Calculated properties

When Al3Hf (I4/mmm) (0.2 at.% excess Hf, D022 structure) is calculated with r2SCAN + transition-state theory with r2SCAN vibrations (remark: this method missed its lab check on diffusion in compounds; a lower path may exist), the Ea(Df.u., ⊥ c, 300 °C) for net transport of whole formula units, non-tracer is 2.61 eV, the log10 D of whole formula units (D in cm²/s, net transport, not tracer) at 100 °C, perpendicular to the c axis is -39.0, the log10 D of whole formula units (D in cm²/s, net transport, not tracer) at 300 °C, perpendicular to the c axis is -26.7, the log10 D of whole formula units (D in cm²/s, net transport, not tracer) at 400 °C, perpendicular to the c axis is -23.3, the basal-plane Arrhenius prefactor of the formula-unit diffusivity for net mass transport, non-tracer is 0.0002 cm²/s and the activation volume of the effective mass-transport diffusion coefficient of complete formula units, non-tracer, ⊥ c is 0.34 atomic volumes.